Computed values

Crystal  Space group  Functional  N(E) within ~0.4 eV of EF [states/eV per atom]
Nb6MoRu  Fmmm  vdW-DF-cx  0.736